Calculated properties

formula & space group & theory & electronic contribution to the dielectric constant from r2SCAN & measured \\
\hline
CsSrBi & P4/nmm & r²SCAN & 6.02 & - \\
Al1 As1 & Pbam & r²SCAN & 8.08 & Al1 As1 (zincblende, F-43m): electronic permittivity 8.16 \\
Be2 Ge1 N4 Zr1 & I4̄2m & r²SCAN & 6.07 & - \\
Al1 O4 Sb1 & Cmmm & r²SCAN & 3.68 & - \\
ε-Bi2O3 & Pccn & r²SCAN & 5.39 & - \\
Cu3 Li1 Re6 S8 Te3 & R3̄c & r²SCAN & 9.18 & - \\
C1 N2 Sr1 & Pnma & r²SCAN & 3.03 & - \\
YAgTe2 & P3m1 & r²SCAN & 8.76 & - \\
Al2 Mg1 N4 Si1 & P2₁ & r²SCAN & 4.15 & - \\
N2 Nb2 O6 Ti1 Zr1 & P1̄ & r²SCAN & 7.34 & - \\
wurtzite-derived CdGeN₂ & - & r²SCAN & 6.10 & - \\
B3 C1 Na1 & Pnma & r²SCAN & 6.67 & - \\
Al1 F6 Li1 Mg1 & P312 & r²SCAN & 1.98 & - \\
Be1 O4 W1 & I4₁/amd & r²SCAN & 6.21 & - \\
Hf1 In1 O6 Ta1 & P4₂nm & r²SCAN & 4.57 & - \\
chalcopyrite CuInS₂ & - & r²SCAN & 9.19 & electronic permittivity 6.3 (298 K, from refractive index squared) \\
Be1 Cs2 O4 Ti1 & F4̄3m & r²SCAN & 3.54 & - \\
RbNbO3 & P4mm & r²SCAN & 3.89 & - \\
NaLiMo2O2Br2F8 & P-1 & r²SCAN & 2.92 & - \\
B3 Ge1 Na1 & Pnnm & r²SCAN & 7.04 & - \\
Li2 O8 Pb1 Sr1 V2 & P4̄ & r²SCAN & 3.82 & - \\
BeCo2O4 & Pnma & r²SCAN & 8.10 & - \\
GaO & Pnnm & r²SCAN & 4.23 & - \\
As1 S3 Sb1 & Cmc2₁ & r²SCAN & 10.94 & - \\